Compound & Space group & Case & Method & Theoretical band gap [eV] \\
\hline
Hf$_{2}$ZnN & R$\bar{3}$m & (11$\bar{2}$0) surface plane, 4.8 Å thick film & HSE06 & 0.00 \\
Sr2Sn2Bi & - & (110) film, about 9 Å thick (on the ordered crystal's own axes), with Ge for the outermost Sn & HSE06 & 0.00 \\
CaSn$_{3}$GeO$_{9}$ & C2 & - & PBEsol+D3(BJ) & 1.91 \\
ZnInGaSe2Te2 & C2 & - & B3LYP & 2.05 \\